{"compound": "(10-10)-oriented Ba5Ru2O10 surface", "space_group": "P6_3/mmc", "system": "top layer half a layer of Ba4O2, then 2 O, from the bulk band edges", "method": "r²SCAN", "ionization potential [eV]": 3.2}